First-principles data

RbCuTe3 [P-1]
functional: r2SCAN+rVV10
mass density: 5.44 g/cm3
decomposition energy ΔE_d (compound minus competing phases): 49 meV/atom
cohesive energy: 2.92 eV/atom

AlB2-type Al2Th, (10-11)-oriented surface
functional: LDA
WF: 4.15 eV

monoclinic HgCu2SiTe2S2 [No. 5]
functional: r²SCAN
atomic volume: 23.3 Å³ per atom

Ba2Sc2O5 [Pbam]
functional: an optimally tuned hybrid (PBE-based, with a spin-orbit correction)
calculated difference between the minimum direct gap and the fundamental gap with the optimally tuned hybrid functional: 0.15 eV

rock-salt YN [Fm-3m], neutral N vacancy, N-rich
functional: r2SCAN+rVV10
E_f: 2.99 eV

rhombohedral AlGeTe [No. 166]
functional: DD-RSH-CAM with spin-orbit coupling
calculated bandgap: 1.44 eV

tetragonal SnTi2O6 [No. 136], species: O2
functional: r²SCAN
decomposition energy per O2 released: 5.61 eV per molecule
first-step weight loss due to O2 release: 10.3 %

γ2-Mn5Al8 [R3m]
functional: r²SCAN
atomic volume: 14.5 Å³ per atom

tetragonal MoHf2Si2 [No. 127]
functional: r²SCAN
equilibrium crystal shape (ECS) elongation: 1
Wulff shape flatness: 1.01
average surface energy of the equilibrium crystal shape: 2.34 J m-2
E_f of a 5 nm nanoparticle: -0.508 eV/atom
particle sphericity from the Wulff construction: 0.96

tetragonal Cu2PrGe2 [No. 139], (112)-oriented surface, sites: 1
functional: RPA, on RPBE's structures
E_ads^RPA(COOH): -1.01 eV
E_ads^RPA(HCOO): -1.79 eV
ΔΔE_ads(COOH − HCOO) at the RPA level: 0.78 eV

In4Sb3P [Pmm2]
functional: HSE06+D3
formation enthalpy: -0.14 eV/atom

tetragonal InSc3S6 [No. 141], V(S)^{0}
functional: r²SCAN
net magnetic moment of the vacancy supercell relative to the pristine supercell: 0.00 μ_B

Ta2Ni3 [I4/mmm], (110) surface
functional: r²SCAN
WF: 4.63 eV

orthorhombic HfNi2Si [No. 62], (101)-oriented surface
functional: r²SCAN
remark: on (101), with the saddle 0.81 eV below the gas
r²SCAN barrier height E_b for dissociative chemisorption of gaseous H2S: 0.00 eV

monoclinic RhBi7Sb24Se48 [No. 8]
functional: r2SCAN+rVV10
atomic volume: 28.3 Å³ per atom

Pd6S [P-31c], (11-22) surface
functional: r²SCAN
surface energy γ: 1.20 J m-2